When Mn3Pt(10-12) [P63/mmc] is calculated with DFT (r2SCAN), the surface formation energy is 1.8 J/m2.
When Ca2BiInO6 [R3] is calculated with DFT (r2SCAN), the modulus of elasticity in shear is 58 GPa and the elastic modulus is 152 GPa.
We ran DFT (r2SCAN) on CaNi2GeAs [I4mm] and found that its lowest principal value of ρ_e-ph at 300 K from the r2SCAN functional is 22.79 μΩ cm, its r2SCAN electrical resistivity anisotropy ratio (max/min) is 1.52, its r2SCAN electron-phonon resistivity at 77 K in the Ziman approximation is 5.40 μΩ cm, its temperature coefficient of the phonon-limited resistivity at 300 K in r2SCAN is 0.354 % per K, its Drude momentum relaxation time at T = 300 K calculated with r²SCAN is 7.8 fs and its plasma energy ħω_p (r2SCAN) is 4.59 eV.
When Na2Sb4O7 [C2/c] is calculated with diffusion Monte Carlo on cohesion (with LDA's fixed nodes, against r2SCAN), the ΔE_coh (DMC − DFT) is 0.00 eV per atom.
When Co2MnSn [Fm-3m] (transition: Curie) is calculated with r2SCAN linear response, Monte Carlo, the Curie temperature from linear response is 941 K. Measurements on it find a Curie temperature of 829 K (Heusler).
When CuC4H4O4·H2O [Pmn21] is calculated with r2SCAN+rVV10, the density ρ is 2.35 g cm⁻³, the energy above the lowest-energy combination of other phases is 114 meV per atom and the atomization energy per atom is 4.70 eV per atom.
We ran DFT (r2SCAN) on Mg2FeIr5B2 [P4/mbm] and found that its E_f is -0.5 eV per atom.
We ran DFT (r2SCAN) on BaFe2H6 [P6/mmm] (remark: the magnetic order is undecided) and found that its net magnetization is 0.0 μ_B/atom.
When Ir2HfIn(110) [I4/mmm] is calculated with DFT (r2SCAN), the work function is 4.1 eV.
We ran r2SCAN+rVV10 on ZnPdTeO6 [P-31c] and found that its net magnetization is 0.0 μ_B/atom.
We ran r2SCAN+rVV10 on Nd2Ti3O8Cl2 [Pbcn] and found that its modulus of elasticity in shear is 53 GPa and its elastic modulus is 134 GPa.
When Zn3TeS2 [Cc] is calculated with G₀W₀@r2SCAN, before the exciton, the calculated QP gap E_g (G₀W₀, no e–h interaction) is 2.81 eV.
We ran r2SCAN+rVV10 on K2GeTe4 [P21/c] and found that its calculated bandgap energy is 1.3 eV.
When ZnGaPS [R3m] is calculated with hybrid DFT (HSE06), the calculated direct gap E_g^dir is 2.90 eV.
We ran DFT (r2SCAN) on BaIrO3 [C2/c] and found that its highest magnetic moment on any atom is 0.64 Bohr magnetons, its saturation magnetic polarisation J_s is 0.17 T, its unsigned degree of spin polarisation at E_F is 76 % and its lowest energy among non-FM spin configurations, referenced to FM is 7 meV per magnetic atom. Measurements on BaIrO3 (9R, C2/m) find a saturation moment per atom of 0.006 μB (single crystal, weak ferromagnetism, approximate, below Tc).
We ran G0W0 with the Bethe-Salpeter equation (from r2SCAN) on Y2P4O13 [C2221] and found that its calculated optical gap E_opt from G_0W_0 plus the Bethe-Salpeter equation is 8.15 eV, its lowest direct excitonic transition energy from G₀W₀ and the Bethe–Salpeter equation is 8.15 eV and its calculated excitonic binding energy entering the optical bandgap is 0.91 eV.